Simulation summary

| crystal | space group | case | functional | remark | result |
|---|---|---|---|---|---|
| alpha-Al₂O₃ | R3̄c | Cᵢ defect, charge +3, spin 1/2, about C1 symmetry, nucleus: O with 1 C at 1.38 Å and 3 Al at 1.98 to 2.17 Å, 1.38 Å from the atom with the most spin | HSE | a lower, rearranged state exists | Np↑ − Np↓ in the atom's PAW sphere 0.040 electrons |
| freestanding rutile-type SnO₂ (P42/mnm) nanosheet with (100) faces and a thickness of 6 cation layers | - | 2×1 cell, with 1 NH3 taken up on each face per 30 Å² cell | r²SCAN+rVV10 | not checked against measurements | mean cation q_Bader (cation layer 1 from the surface, two-face average) 2.48 e; mean cation q_Bader (cation layer 2 from the surface, two-face average) 2.59 e; mean cation q_Bader (cation layer 3 from the surface, two-face average) 2.60 e |
| gas-phase reaction InH2(OEt) → InH3 + MeCHO | - | - | ωB97M-V//PBE0-D3(BJ) | not checked against measurements | single-step barrier height in enthalpy at 298 K 104.2 kJ mol⁻¹; one-step Gibbs energy of the transition state relative to the reactants at 298 K and 1 bar 107 kJ mol⁻¹; one-step Gibbs energy of the transition state relative to the reactants at 500 K and 1 bar 109 kJ mol⁻¹; one-step Gibbs energy of the transition state relative to the reactants at 700 K and 1 bar 110 kJ mol⁻¹ |
| gas-phase dissociative electron attachment e⁻ + GaMe2(CH2Ph) → GaMe(CH2Ph) + CH3⁻ | - | - | B2GP-PLYP-D3(BJ)//ωB97X-D3(BJ) | not checked against measurements | thermochemical onset at 0 K 3.19 eV |